Calculated properties

According to vdW-DF, LaAg₅ intermetallic [F-43m, cubic] has a density of states within about 0.2 eV of the Fermi level of 0.623 states/eV per atom.

According to PBEsol, the indium manganese magnesium fluoride In₂MnMgF₆ [Fm-3m, cubic] has a volume of 14.2 Å³ per atom.